Simulation summary

Rb3AgTe (space group P63/m), on the lattice of Cs3AgTe by SOGGA (remark: doubtful) → density of states within about 0.2 eV of the Fermi level 0.423 states/eV per atom